Compound	Space group	System	Theory	Remark	Result
NbO	Pm-3m	at 5 GPa	DFT-HSE06	-	N(E) within ~0.2 eV of EF 0.254 states/eV per atom
NbTa2Mo	F-43m	-	BLYP	-	N(E) within ~0.2 eV of EF 1.173 states/eV per atom; average vF 5.505 10⁵ m/s
CrFe2Rh	I4/mmm	-	MACE-MPA-0 (machine-learned potential)	-	bulk modulus B 149 GPa
Rh2In2Sn	P-3m1	-3% biaxial strain in the (0001) plane	mBEEF	doubtful	ΔE vs. the undeformed cell 28.04 meV atom⁻¹